Calculated properties

When the gas-phase protonolysis TS for Ti(CH₃)Cl₃ + H₂O₂ → Ti(CH₃)(OOH)Cl₂ + HCl (singlet path) is calculated with ωB97X-D3(BJ), the d(Ti–Cl) of the breaking bond is 2.66 angstrom, the Mayer bond order (MBO) of the Ti–Cl bond being broken is 0.49, the d(H–O) of the breaking bond is 1.36 angstrom, the Mayer bond order (MBO) of the H–O bond being broken is 0.28, the d(Ti–O) of the forming bond is 2.01 angstrom and the Mayer bond index for the forming Ti-O bond is 0.91. When the gas-phase insertion Ti(N(CH3)2)2Cl2 + SiF2 → Ti(N(CH3)2)2(SiClF2)Cl is calculated with ωB97X-D3(BJ), the length of the reacting Ti–Cl bond in the first reactant is 2.23 angstrom, the Mayer bond order of the first reactant's reacting titanium–chlorine bond is 1.03 and the Ti partial charge in the first reactant (Hirshfeld scheme) is 0.45 e.